Simulation summary

formula	symmetry	case	method	remark	result
beta-Ga₂O₃	C2/m	(Vac_Ga + Hf_Ga) complex, first Ga site 4-coordinate by O, mean 1.84 Å, second Ga site 4-coordinate by O, mean 1.84 Å, spin-only moments 2 μB (charge +2) and 1 μB (charge +1)	r2SCAN	the spin is unsure; one charge is never the lowest (negative U); the pair isn't bound at some charges; the host also self-traps holes; such energies were too low in their lab check	vertical excitation energy from the VBM to the defect level, initial charge state +2 2.57 eV
zinc-blende GaAs	F-43m	(Vac_As + S_As) complex, net spin moment: 0 μB for charge 0, 1 μB for charge -1	HISS	the same atoms are lower as another defect; it has rearranged away from the named sites; such values missed their lab check	E_abs for electron photoemission to the conduction band from q = -1 (vertical) 1.42 eV; classical (Franck-Condon) emission energy for radiative hole capture at charge -1 0.30 eV
alpha-quartz SiO2	P3221	C on Si's site next to interstitial H, net spin 1 μB at charge 0 and 0 μB at charge -1, in a metastable form at charge -1	HSE06	it has rearranged away from the named sites; one charge is never the lowest (negative U); such energies were too low in their lab check	E_abs for electron photoemission to the conduction band from q = -1 (vertical) 3.72 eV; classical (Franck-Condon) emission energy for radiative hole capture at charge -1 4.11 eV
c-In₂O₃	-	(Vac_O + Hf_In) complex, In site, CN = 6 (O), d_avg = 2.19 Å, M = 0 μB (q = +3), 1 μB (q = +2)	r2SCAN	the pair isn't bound at some charges; such energies were too low in their lab check	E_abs for electron photoemission to the conduction band from q = +2 (vertical) 0.73 eV
α-Al₂O₃	R-3c	(Vac_O + Ga_Al) complex, net spin moment: 0 μB for charge 0, 1 μB for charge -1	HSE06	such energies were too low in their lab check	E_abs for electron photoemission to the conduction band from q = -1 (vertical) 2.56 eV; classical (Franck-Condon) emission energy for radiative hole capture at charge -1 5.55 eV
monoclinic HfO2	P21/c	Si on Hf's site next to Si on Hf's site, net spin 1 μB at charge -1 and 0 μB at charge -2	r2SCAN	one charge is never the lowest (negative U); such energies were too low in their lab check	E_abs for electron photoemission to the conduction band from q = -2 (vertical) 1.73 eV
diamond cubic Si	Fd-3m	Al on Si's site next to Al on Si's site, net spin 1 μB at charge -1 and 0 μB at charge -2	DD-r2SCAN	the pair isn't bound at some charges; such values missed their lab check	E_abs for electron photoemission to the conduction band from q = -2 (vertical) 0.28 eV; classical (Franck-Condon) emission energy for radiative hole capture at charge -2 0.87 eV
ordered Hf₀.₅Zr₀.₅O₂	Pc	(Hᵢ + Al_Zr) complex, net spin moment: 1 μB for charge +1, 0 μB for charge 0	DD-r2SCAN	the same atoms are lower as another defect; the host also self-traps holes; such values missed their lab check	vertical excitation energy from the VBM to the defect level, initial charge state +1 2.37 eV
m-ZrO₂	-	C_O, at the O site with 3 Zr neighbors (average distance 2.09 Å), spin moment 1 μB in the +5 charge state and 0 μB in the +4 charge state, with the +5 charge state in a metastable structure	HSE06	it has rearranged away from the named sites; one charge is never the lowest (negative U); the host also self-traps holes; such energies were too low in their lab check	vertical excitation energy from the VBM to the defect level, initial charge state +5 3.18 eV
rutile (TiO₂)	-	Pt_Ti, net spin moment: 1 μB for charge -1, 0 μB for charge -2	DD-r2SCAN	the spin is unsure; depends on the cell's size; such values missed their lab check	E_abs for electron photoemission to the conduction band from q = -2 (vertical) 0.76 eV
hexagonal La₂O₃	-	C_O, N↑ − N↓ equivalent to 0 μB at q = +6 and 1 μB at q = +5, higher-lying local minimum at q = +6	r2SCAN	one charge is never the lowest (negative U); an unsure charge correction; the host also self-traps holes; such energies were too low in their lab check	vertical excitation energy from the VBM to the defect level, initial charge state +6 3.44 eV
beta-Si₃N₄	-	(O_N + Al_Si) complex, N site, CN = 3 (Si), d_avg = 1.73 Å, M = 0 μB (q = 0), 1 μB (q = -1)	HSE06	one charge is never the lowest (negative U); such energies were too low in their lab check	E_abs for electron photoemission to the conduction band from q = -1 (vertical) 3.90 eV; classical (Franck-Condon) emission energy for radiative hole capture at charge -1 1.87 eV